Simulation summary

## vitreous InGaZnO4, reaction In-O + NH3 → In-NH2 + H-O of one molecule with one In-O bond, at one 2.27 Å bond picked for a low product, with the attacked In bonded to 5 O, and the leaving O to 1 Ga, 2 Zn and 1 In at angles of 90°, 95° and 118° to the bond, with the molecule beside it, before it reacts
r2SCAN+rVV10 results
remark: a learned potential made the glass; other bonds change too
Bader charge of the attacked In: 1.90 e
Bader charge of the leaving O: -1.28 e
Bader charge of the molecule's N: -1.32 e
Bader charge of the transferred H: 0.48 e